{"formula": "HfZrP₂I₂", "sg": "No. 6", "xc": "PBE+D3(BJ)", "maximum phonon frequency at Γ (simulation cell) [cm-1]": 327.9, "mixing enthalpy with respect to P3m1 ZrPI and P3m1 HfPI [meV atom⁻¹]": 0.271}
{"formula": "Ti12In2GaSn", "sg": "P-6m2", "xc": "DFT (PBE)", "remark": "doubtful: it includes the strain energy of another functional's geometry", "heat of formation [eV atom⁻¹]": -0.21}